According to DFT-r2SCAN, LaSc3As2P2 in Cmmm, orthorhombic (1/1 superlattice) has an average bond length from P to its 6 closest atoms of 2.804 Å.